Calculated properties

Compound, Space group, Case, Functional, Remark, Result
"anatase TiO2:Ga,Sb (1 Ga and 1 Sb at Ti sites, 8-formula-unit cell)", -, "lowest-energy configuration in the search, zero-stress geometry, symmetry P-42m, a ≤ b along the parent anatase axes", PBEsol, the same calculation in r2SCAN+rVV10 missed its lab check, "soft TO mode frequency for E ∥ a 249 1/cm; soft-mode frequency along the b axis 249 1/cm; soft TO mode frequency for E ∥ c 306 1/cm; soft-mode fraction of the ionic dielectric constant along a 0.55; fractional soft-mode contribution to ε_ion along b 0.55; soft-mode fraction of the ionic dielectric tensor component ε_ion,cc 0.29"
amorphous Al2O3 with a surface fluorine density of 7.2 nm⁻², -, "surface Al atom (bonded to 3 O and F, and to F of the adsorbate; 3.2 Å below the adsorbate-free surface's top heavy atom) beside reacted XeF2 (split into Xe (with no bond to the surface) and 2 × F (on Al)), adsorbed at an areal density of 0.90/nm²", HSE06 ΔSCF on r2SCAN+rVV10 geometries, "its lab check passed, but had no case like this; one small patch, and a learned potential made the glass; the surface is metastable, as it has a lower form; its calibration, in a metal, may not carry over; other products may be lower", Al 2p3/2 XPS peak position on a binding-energy scale zeroed at the adsorbate-free surface's vacuum level and calibrated with one measured line 82.27 eV
"gallium zinc oxide (amorphous, 1 Ga per 1 Zn)", -, "Zn atom (bonded to 4 O; 3.00 Å from the defect) at interstitial H (charge -1; as H on metal; nearest metals Zn at 1.7 Å, Zn at 1.9 Å, Zn at 2.3 Å, Zn at 2.8 Å and Zn at 3.0 Å)", LAK on r2SCAN geometries, "such values missed their lab check; a learned potential made the glass; usually not the lowest form at this charge; includes a lasting rearrangement of the glass; the sign means little, as η is near 1", zinc-67 quadrupolar coupling C_Q -21.6 MHz
Ir, "Fm-3m, no. 225", "free-standing (100) nanofilm (thickness 1.16 nm), slab of 6 atomic layers, ordered N adlayer (6.7 atoms/nm²) on the top surface, 300 K, transport along [001]", RPBE on rescaled r2SCAN geometries, not checked against measurements, ballistic-limit G/W (chemical potential shift Δμ = -0.2 eV) 19.8 G₀/nm; ballistic-limit G/W (chemical potential shift Δμ = -0.1 eV) 18.4 G₀/nm; ballistic-limit G/W (chemical potential shift Δμ = +0.1 eV) 20.6 G₀/nm; ballistic-limit G/W (chemical potential shift Δμ = +0.2 eV) 21.3 G₀/nm